DFT results

| compound | functional | remark | log10 kf(200 °C) in s⁻¹ | log10 kf(300 °C) in s⁻¹ | log10 kf(400 °C) in s⁻¹ | log10 of the reverse reaction rate per site in s⁻¹ at unit coverages and 300 °C | log10 of the reaction probability per incident gas molecule at 300 °C |
|---|---|---|---|---|---|---|---|
| the reaction HI* → H* + I* on Al/Co-terminated CoAl(110) | harmonic transition-state theory on optB88-vdW//rev-vdW-DF2 | the same calculation in rev-vdW-DF2 missed its lab check on barriers; the saddle is mainly another motion than the bond's breaking | 12.1 | 12.1 | 12.2 | -6.6 | 0.0 |